Computed values

Formula	Symmetry	measured	Functional	Result
orthorhombic CsGaSiO<sub>4</sub>	Pna2<sub>1</sub>, #33	-	r²SCAN	density 4.15 g cm⁻³; energy above the convex hull of competing phases -31 meV/atom; cohesive energy E<sub>c</sub> 5.36 eV per atom
HgZnCr2O8	P-1	-	r²SCAN+rVV10	density 5.15 g cm⁻³; energy above the convex hull of competing phases 41 meV/atom; cohesive energy E<sub>c</sub> 4.27 eV per atom
orthorhombic OsO<sub>2</sub>Cl	Cmcm, #63	-	r²SCAN	density 6.19 g cm⁻³; energy above the convex hull of competing phases 75 meV/atom; cohesive energy E<sub>c</sub> 4.66 eV per atom; electronic DOS g(E<sub>F</sub>) 0.50 per eV per atom
Pb(SCN)Cl	Pnma	-	r²SCAN	density 4.74 g cm⁻³; energy above the convex hull of competing phases 174 meV/atom; cohesive energy E<sub>c</sub> 4.28 eV per atom
tetragonal (NO<sub>2</sub>)ClF<sub>4</sub>	I4/mcm, #140	-	r²SCAN+D4	density 2.33 g cm⁻³; energy above the convex hull of competing phases 40 meV/atom
monoclinic La<sub>2</sub>Si<sub>2</sub>O<sub>7</sub>	C2/m, #12	La2Si2O7 (type G (pseudo-orthorhombic, P21/n), P21/c): density = 4.71 g/cm³ (powder, X-ray density)	r²SCAN	density 4.58 g cm⁻³; energy above the convex hull of competing phases 62 meV/atom; cohesive energy E<sub>c</sub> 6.80 eV per atom
cubic Nb<sub>6</sub>AuAl	Pm-3, #200	-	r²SCAN	density 9.22 g cm⁻³; energy above the convex hull of competing phases 20 meV/atom; cohesive energy E<sub>c</sub> 5.88 eV per atom; electronic DOS g(E<sub>F</sub>) 1.35 per eV per atom
cubic HfB<sub>12</sub>	Fm-3m, #225	-	r²SCAN	density 5.11 g cm⁻³; energy above the convex hull of competing phases 52 meV/atom; cohesive energy E<sub>c</sub> 6.40 eV per atom; electronic DOS g(E<sub>F</sub>) 0.10 per eV per atom